When cubic Mn₄SiSe₈ in F4̄3m is calculated with DFT-r2SCAN, the net magnetic moment μ is 1.2 μB per atom.
When rock-salt rubidium fluoride is calculated with r2SCAN+rVV10, the net magnetic moment μ is 0.0 μB per atom.
When GaTeCl in Pnnm is calculated with DFT-r2SCAN, the net magnetic moment μ is 0.0 μB per atom.
We ran DFT-r2SCAN on orthorhombic Na₂B₄N₅H in Pnma and found that its net magnetic moment μ is 0.0 μB per atom.
We ran r2SCAN+rVV10 on tetragonal IrN₄F₂ in I4₁/a and found that its net magnetic moment μ is 0.0 μB per atom.
We ran DFT-r2SCAN on CoGa5O9 in P-1 and found that its net magnetic moment μ is 0.0 μB per atom.
When tetragonal Li₈Ga in I4/mmm is calculated with DFT-r2SCAN, the net magnetic moment μ is 0.0 μB per atom.
We ran DFT-r2SCAN on cubic potassium molybdate(VI) (K₂MoO₄) in Fd3̄m and found that its net magnetic moment μ is 0.0 μB per atom.
When SrPtSn in P-62m is calculated with DFT-PBEsol, the net magnetic moment μ is 0.0 μB per atom.
We ran DFT (LDA) on rhombohedral ScHfN in R3m and found that its net magnetic moment μ is 0.0 μB per atom.
We ran r2SCAN+rVV10 on orthorhombic CdBi₂ in Pnnm and found that its net magnetic moment μ is 0.0 μB per atom.
When orthorhombic Ag₂Ir₂O₇ in Imma is calculated with DFT-r2SCAN, the net magnetic moment μ is 0.0 μB per atom.
When YOBr in C2/m is calculated with DFT-r2SCAN, the net magnetic moment μ is 0.0 μB per atom.
When rhombohedral NiHfW₃O₁₂ in R3̄ is calculated with r2SCANh (remark: the magnetic order is undecided), the net magnetic moment μ is 0.1 μB per atom.
We ran HSE06+D3 on triclinic In₃AsSe₆ in P1̄ and found that its net magnetic moment μ is 0.0 μB per atom.
We ran r2SCAN+rVV10 on CsTa16Si4Te16 in P422 and found that its net magnetic moment μ is 0.0 μB per atom.